At the GW (G0W0 from PBEsol) level, B3 AlP (at 1 GPa) shows a calculated direct gap E_g,dir of 4.207 eV. In experiments on AlP (cubic, F-43m) at ambient pressure, the smallest direct gap is 3.6 eV (4.2 K, at Γ point). At the DFT-PBEsol level, TaAs (I4₁md, no. 109) shows an average volume per atom of 17.1 Å³ per atom.